HSE06 predicts that MnPtCl6 (R-3) (remark: doubtful: two programs disagree under PBEsol) has a calculated electronic band gap of 2.77 eV. SevenNet-0+D3(BJ) (machine-learned potential) predicts that LiRbHgTe (F$\bar{4}$3m) has a frequency of the lowest Γ-point optical mode (negative values denote imaginary frequencies) of -53.15 cm⁻¹. rev-vdW-DF2 predicts that Nb$_5$RuCN$_5$ (P3m1) has a calculated electronic band gap of 0.00 eV. HSE06 predicts that Mg2HgZn5S8 (P3m1) has a calculated electronic band gap of 2.17 eV. r²SCAN gives Ta$_6$RuCo (Pm$\bar{3}$) an average DOS within approximately ±0.2 eV of the Fermi level of 0.624 states/eV per atom. r²SCAN gives CuAg$_3$Br$_4$ (P$\bar{4}$3m) a harmonic mean of the directional hole effective masses of 0.828 mₑ and an enthalpy of mixing ΔH$_{mix}$ from the F$\bar{4}$3m end members CuBr and AgBr of 2.105 meV atom⁻¹. HSE06 gives SrAuCuSi$_2$ (I$\bar{4}$m2) (uniaxially strained by -0.8% along [001]) a cell volume per atom of 18.6 Å3/atom. SG4 gives Rb$_2$PoI$_6$ (I4/m) a c$_{33}$ of 15.75 GPa, a c$_{44}$ of 2.92 GPa, a VRH Poisson's ratio of 0.318, an isotropic aggregate V$_P$ of 1.654 km s⁻¹, a polycrystalline shear wave velocity of 0.855 km s⁻¹ and a Debye temperature from elastic wave velocities of 80.74 K.